Computed values

Calculations on a neutral Li interstitial in InMnGaF6 [P312] (27-atom cell) with PBEsol yield a net spin moment of the cell of 14 μB and a largest spin moment on one atom of 4.290 μB.
Calculations on a neutral Si monovacancy (site 3 of 5) in PdPt₇Ge₃Si₅ [Pm, No. 6] (32-atom cell, chemical potentials of the pure elements) with r2SCAN yield a defect formation energy of 1.09 eV.
Calculations on a neutral O monovacancy (3-fold site) in ordered Ba₀.₅Ca₀.₅RuO₄ [R-3, No. 148] (36-atom cell, chemical potentials of the pure elements) with r2SCAN yield a defect formation energy of 2.22 eV.
Calculations on MnCoPtAl [F-43m] with r2SCAN yield a lattice constant a of 5.961 Å.
With AM05, we obtain for Cu₂WNbTi₂ [P4mm, No. 99] a density of states within about 0.4 eV of the Fermi level of 0.744 states/eV per atom and an energy of mixing from TiWCu and TiNbCu in the P4/nmm structure of 5.132 meV/atom.
Calculations on TaSn₂TiS₈ [P2/m, No. 10] with HSEsol yield a density of states within about 0.4 eV of the Fermi level of 0.157 states/eV per atom.
With mBEEF, we obtain for Zr3Cr8Al [P3m1] a density of states within about 0.4 eV of the Fermi level of 0.989 states/eV per atom.
Calculations on Al replacing Fe in Fe₂BaC₂ [I4/mmm, No. 139] (1 out of 10) with LDA yield a density of states within about 0.4 eV of the Fermi level of 0.618 states/eV per atom.
Calculations on a nanosheet of ReSTe [P-1, No. 2] (1L) with HSE06+D3 yield a cleavage energy of 0.32 J/m².
Calculations on OsRbCsO₄ [I-4, No. 82] with CAM-B3LYP yield a calculated widest gap near the Fermi level of 5.861 eV and a calculated gap between filled and empty levels of 5.861 eV.
Calculations on Ga₄IrRu₂Sr [R-3m, No. 166] with r2SCAN yield a lattice constant a of 4.215 Å and a lattice constant c of 27.80 Å.
Calculations on the (11-20) surface of Ru7Co [P-6m2] (6.7 Å film) with r2SCAN yield a density of states within about 0.2 eV of the Fermi level of 1.028 states/eV per atom, a spin polarisation near the Fermi level of 0.50 % and a largest spin moment on one atom of 2.124 μB.
With PBEsol, we obtain for a neutral Zr-on-Ga antisite in Zr4GaSnN2 [P-6m2] (32-atom cell) a density of states within about 0.4 eV of the Fermi level of 0.461 states/eV per atom.
Calculations on Ti2NbGe2 [P4/mbm] with AM05 yield a density of states within about 0.4 eV of the Fermi level of 0.552 states/eV per atom.
With HSE06, we obtain for RhNb₄Ti₄ [I4/mmm, No. 139] a density of states within about 0.2 eV of the Fermi level of 1.111 states/eV per atom.
With r2SCAN, we obtain for Fe₈V [I4/mmm, No. 139] (remark: doubtful) a density of 7.800 g/cm³, a mean distance to the nearest neighbour of 2.468 Å, a lattice constant a of 8.525 Å, a lattice constant c of 2.916 Å and a mean distance from Fe to its 8 nearest neighbours of 2.481 Å.